Calculated properties

Q: What does RPBE on rescaled rev-vdW-DF2 geometries give for atomic oxygen adsorbed on the silicon-terminated (110) surface of Mo₃Si (most favorable site, 1.5 O atoms nm⁻²) (remark: the same calculation in rev-vdW-DF2 missed its lab check on pure metals)?
A: The O adsorption energy E_ads referenced to gas-phase H₂O minus H₂ (negative values are exothermic) is -0.29 eV.

Task: estimate the DFT (r2SCAN) result for a Ga atom (bonded to 4 O; 2.00 Å from the defect) at an O vacancy (charge +2; the missing O was bonded to 1 In, 1 Ga and 1 Zn; nearest metals Ga at 2.0 Å, Zn at 2.1 Å, In at 2.3 Å, Ga at 2.6 Å and Ga at 3.3 Å) in low-density a-InGaZnO₄ (ρ = 5.53 g/cm³) (remark: such values missed their lab check; a learned potential made the glass; includes a lasting rearrangement of the glass).
Answer: C_Q (e²qQ/h) of ⁷¹Ga -14.8 MHz and EFG asymmetry parameter η 0.80

Q: What does r2SCAN on r2SCAN+rVV10 geometries give for a freestanding Hf₀.₅Zr₀.₅O₂ membrane with (100) faces and 6 cation layers, derived from the polar oIII polymorph (Pca2_1) (polarization along the c axis, alternating Hf/Zr layers, coverage of 2 H₂O per 26 Å² on each surface) (remark: the same calculation in r2SCAN+rVV10 missed its lab check)?
A: The surface energy γ (mean of both faces, relative to the crystal and free H2O at 0 K) is -0.10 J/m^2 and the average adsorption energy E_ads per H₂O molecule, referenced to the clean slab (negative if favourable) is -1.352 eV.

Task: estimate the RPBE at r2SCAN's lattice result for the C(Al)-Cl(O) complex in sapphire (Al₂O₃) (charge +2, C1 symmetry, local vibrational mode: the highest of 3, mainly a stretch of O-C) (remark: its lab check passed, but had no case like this).
Answer: harmonic frequency 1447 1/cm

Q: What does rev-vdW-DF2//r2SCAN+rVV10 give for the reaction O-[C5H13O2Si]* + MoOCl4 → O-MoOCl3* + [C5H13O2Si]Cl at a full inhibitor layer of trimethoxy(propyl)silane (bound by Si(nPr)(OMe)3 + H* → SiC5H13O2* + CH4O; 2.8 per nm²) on a-SiO₂ slab with 4.1 surface OH per nm² (simulation cell cross-section 1.45 nm²) (remark: not checked against measurements; one patch of a glass that a learned potential made; the slab has a lower form)?
A: The transition-state energy referenced to the reactants at infinite separation is 1.57 eV, the activation energy Ea referenced to the adsorbed state is 2.05 eV, the reaction energy to the adsorbed products, relative to the separated reactants is 0.26 eV and the energy of the separated products relative to the separated reactants is 0.89 eV.

Task: estimate the DFT (PBEsol) result for polar orthorhombic (Pca21) Hf0.5Zr0.5O2 with La on 12.5% of the cation sites and Nb on 12.5% of the cation sites (stress-free, one quasi-random Hf12Zr12La4Nb4O64 cell) (remark: not checked against measurements; uncertain, as one strain is very soft).
Answer: Hill-averaged bulk modulus 123 GPa and Hill shear modulus, GH 74 GPa

Q: What does B3LYP-D4/C-PCM give for the second transition state in the aqueous cleavage of the Ge-F bond of [GeF4-F]⁻ by water (helped by HF) (3 further explicit waters, etchant at 1 mol/L, associative path; at this point: Ge-F breaks and 4 H transfers)?
A: The Ge–F distance to the leaving group is 2.712 Å and the magnitude of the imaginary frequency ν‡ is 80 1/cm.

Task: estimate the DFT (r2SCAN) result for Cr on Ir's site at the coherent twin boundary on (111) in Ir (space group Fm-3m).
Answer: Bader charge of Cr at the site nearest the fault plane 1.12 e, nearest-neighbor distance of Cr on the site nearest the fault plane 2.698 Å, Bader charge of Cr far from the fault 1.13 e, distance between Cr and its closest neighboring atom, far from the fault 2.692 Å and relaxation volume Ω_rel in the bulk-like region distant from the fault -1.6 Å3

Q: What does B2GP-PLYP-D3(BJ)//ωB97X-D3(BJ) give for the gas-phase dissociative ionization e⁻ + InMe2 → InMe⁺ + CH3 + 2 e⁻ (remark: not checked against measurements)?
A: The minimum energy thermochemically required for the reaction at 0 K is 8.32 eV.

Q: What does DFT (r2SCAN) give for the Σ9 (114)[1-10] symmetric tilt grain boundary in bcc W (0 K tensile test along the GB normal without lateral cell relaxation, 450 eV cutoff, 34-site bicrystal with a minimum width of 4.5 Å and a boundary every 13 Å)?
A: The mean lateral stress (at the highest normal stress, tension positive) is 18.7 GPa and the shear stress on the boundary plane (at the highest normal stress) is 0.0 GPa.

Q: What does RPBE//rev-vdW-DF2 give for the reaction C2H5* + O* → C2H4* + OH* on Cu(111) (remark: not checked against measurements)?
A: The reaction energy with each species adsorbed separately is -0.38 eV.

Task: estimate the DFT (r2SCAN) result for an In atom (neighbours O at 2.07, 2.08, 2.11, 2.20, 2.27 and 2.35 Å; nearest metal In at 3.03 Å; 3.05 Å from the defect) at interstitial H (charge +1; as a hydroxyl; nearest metals In at 2.7 Å, In at 2.8 Å, In at 2.9 Å, In at 2.9 Å and In at 3.0 Å) in amorphous In-Ga-Zn oxide (In:Ga:Zn = 2:3:1) (remark: not checked against measurements; a learned potential made the glass; without the cell's charged background, about 0.2 eV higher per unit of positive charge; with the core hole its sign may differ).
Answer: ΔEB(In 1s, initial state) with respect to the pristine-film In average -0.01 eV and initial-state In 1s core-level shift (CLS) from the same atom's binding energy in the pristine structure 0.39 eV

Q: What does ωB97M-V//ωB97X-D3(BJ) give for the gas-phase dissociative ionization e⁻ + WOF4(OMe2) → WF4(OMe2) + O⁺ + 2 e⁻ (remark: not checked against measurements)?
A: The minimum energy thermochemically required for the reaction at 0 K is 20.97 eV.

Q: What does r2SCAN on HSE06 geometries give for Al on Si's site next to Pt on Si's site in diamond cubic Si (space group Fd-3m) (charge 0, spin 1/2, about C1 symmetry, nucleus: Si with 3 Si at 2.34 to 2.36 Å and 1 Pt at 2.35 Å, with the most spin)?
A: The site spin magnetisation (Voronoi-cell integration) is 0.192 electrons.

Q: What does LC-ωPBE-D3(BJ)/SMD//B3LYP-D4 give for the oxidation of the Ge–Ge bond in the germanium cluster model GeH(OH)₂–GeH₃ by HO₂⁻ in aqueous solution (3 additional explicit water molecules, 1 M etchant, stepwise oxidation) (remark: this method missed its lab check)?
A: The ΔGRC relative to isolated reactants (T = 25 °C) is 10.3 kJ/mol, the G_rel of the 1st TS (forming Ge–O bond, 25 °C, zero at separated reactants) is 32.5 kJ/mol, the Gibbs energy of the addition intermediate at 25 °C measured from the isolated reactants is 25.6 kJ/mol, the relative Gibbs energy of TS2 at 25 °C (forming Ge-O, breaking Ge-Ge and O-O, transferring H, separated reactants = 0) is 112.2 kJ/mol and the Gibbs free energy change from the separated reactants to the product complex at 25 °C is -362.1 kJ/mol.

Task: estimate the DFT (r2SCAN) result for polar orthorhombic (Pca21) Hf₀.₅Zr₀.₅O₂ with Al on 6.25% of the cation sites and compensating vacancies on 1.56% of the O sites (0 GPa, Hf₁₅Zr₁₅Al₂O₆₃ quasirandom supercell, single configuration, single domain, 1-axis on the long axis, 3-axis on the polarization vector as defined from cubic fluorite) (remark: not checked against measurements).
Answer: piezoelectric constant e33 -1.15 C m⁻², piezoelectric constant e31 -1.82 C m⁻², piezoelectric constant e32 -1.57 C m⁻², piezoelectric constant e15 -0.29 C m⁻² and piezoelectric constant e24 0.96 C m⁻²

Q: What does HSE06-D3(BJ)//r2SCAN+rVV10 give for the reaction N-H* + Ru(chd)(CO)3 → N-Ru(CO)3(chd·H)* (with further changes of bonds; Ru(chd)(CO)3 = tricarbonyl(1,3-cyclohexadiene)ruthenium) on AlN(0001) with 3/4 ML NH₂ and 1/4 ML NH₃ on the top-layer Al atoms (simulation cell cross-section 1.00 nm²) (remark: not checked against measurements; includes a surface proton's move; other bonds change too; the polar slab has an unscreened field)?
A: The reaction energy to the adsorbed products, relative to the separated reactants is 1.27 eV.

Q: What does optB88-vdW//rev-vdW-DF2 give for NiCp2 adsorbed on Si-terminated NiSi2(111) (remark: the same calculation in rev-vdW-DF2 missed its lab check on binding energies)?
A: The free energy of adsorption with harmonic vibrational contributions at 200 °C and 10 Pa is 0.22 eV, the free energy of adsorption with harmonic vibrational contributions at 300 °C and 10 Pa is 0.51 eV and the free energy of adsorption with harmonic vibrational contributions at 400 °C and 10 Pa is 0.81 eV.

Task: estimate the ωB97M-V//ωB97X-D3(BJ) result for the gas-phase dissociative electron attachment e⁻ + MoCl2(CO)2 → MoCl2(CO)⁻ + CO (remark: not checked against measurements).
Answer: minimum energy thermochemically required for the reaction at 0 K -0.84 eV

Task: estimate the transition-state theory on HSE06-D3(BJ)//r2SCAN+rVV10 result for the reaction RuO4 → RuO4* (in which the surface's Si-N bond parts) at a full inhibitor layer of acetic acid (bound by AcOH + NH2* → C2H3O2* + NH3; 4.3 per nm²), less one molecule per cell, on amorphous Si₃N₄ with surface densities of 4.3 NH₂ and 4.3 NH per nm² (1.16 nm² surface unit cell, gas-phase pressure of 10 Pa) (remark: not checked against measurements; an upper limit; from a constrained structure, not a true saddle; its edge-sharing tetrahedra may be unusually reactive; one patch of a glass that a learned potential made; other bonds change too; the final products' energy is unknown; the slab has a lower form; the true top may be higher; with estimated vibrations).
Answer: log10(net TOF / s⁻¹) at 150 °C, without competing reactions -6.5, log10(net TOF / s⁻¹) at 250 °C, without competing reactions -5.1 and log10(net TOF / s⁻¹) at 350 °C, without competing reactions -4.1

Q: What does r2SCAN+rVV10//rev-vdW-DF2 give for the loss of one H atom from adsorbed CCHCHCHCHC to the Ru(0001) surface, leaving CCHCHCCHC* and H* (remark: the same calculation in rev-vdW-DF2 missed its lab check)?
A: The transition-state energy relative to the adsorbed reactant is 0.50 eV.

Q: What does PBE0-D3(BJ)//ωB97X-D3(BJ) give for cleavage of the Ge(SiH₃)–H bond in gas-phase GeH(SiH₃) (remark: not checked against measurements)?
A: The BDE(0 K) is 2.78 eV.

Q: What does r2SCAN on r2SCAN+rVV10 geometries give for the reaction Si-C + H2O → Si-OH + H-C of one molecule with one Si-C bond in amorphous silicon oxycarbide with 9% C and no H (modelled as Si42C10O64) (at one 1.87 Å bond picked as typical, with the attacked Si bonded to 2 O and 2 C, and the leaving C to 4 Si at angles of 101°, 105° and 127° to the bond) (remark: barely checked against measurements; the glass is a bond-switching model; probably about 0.2 eV too low, to judge by coupled cluster on molecules)?
A: The ΔE‡ (relative to the separated gas molecule and glass) is 2.50 eV and the activation energy relative to the molecule's lowest-energy state next to the bond is 2.27 eV.

Task: estimate the r2SCAN ΔSCF on HSE06 geometries result for the mean line of the regular Si atoms inside the amorphous SiO2 in a stack of N-incorporated SiO₂ on Si(110) (remark: one small model of the interface; includes this model's interface dipole).
Answer: BE(Si 2p) from the valence-band edge EV of Si after calibration against a single measured line 103.29 eV